gaseous POF3, name: phosphoryl fluoride / ωB97M-V//ωB97X-D3(BJ) / P 3s share of the extra electron's orbital in the relaxed anion: 27 % / F 2p share of the extra electron's orbital in the relaxed anion: 26 % / P 3p share of the extra electron's orbital in the relaxed anion: 24 % / O 2p share of the extra electron's orbital in the relaxed anion: 13 % / share of the extra electron's orbital in the relaxed anion that lies outside the free atoms' occupied shells: 8 % / root-mean-square radius of the extra electron's orbital in the relaxed anion: 1.6 Å